Simulation summary

Crystal, System, Theory, Remark, ¹⁷O quadrupolar coupling constant C_Q [MHz], η (EFG)
melt-quenched amorphous InGaZnO4 (quench rate 270 K/ps), "O atom (bonded to 1 In, 1 Ga and 2 Zn; 3.86 Å from the defect) at interstitial H (charge -1; as H on metal; nearest metals Ga at 1.6 Å, Ga at 2.0 Å, In at 2.6 Å, Zn at 3.5 Å and Zn at 3.5 Å)", r²SCAN, such values missed their lab check; a learned potential made the glass; usually not the lowest form at this charge, 2.48, 0.60